{"compound": "Heusler Co2MnGa", "space_group": "Fm-3m", "system": "Lu on the Mn site (Lu_{Mn}), 1 in every 8 substituted", "method": "DFT-PBEsol", "substitution energy [eV]": 0.2}
{"compound": "CuInSTe", "space_group": "Cc", "system": "Sb on the Te site (Sb_{Te}), 1 in every 8 substituted", "method": "r2SCAN+SOC", "remark": "doubtful: it includes the strain energy of another functional's geometry", "substitution energy [eV]": 1.0}